DFT results

Formula	Symmetry	Case	Method	Surface energy [J/m²]
LiGa3 (111) surface	Pm-3m, No. 221	d_slab = 7.0 Å	DFT (PBE)	0.49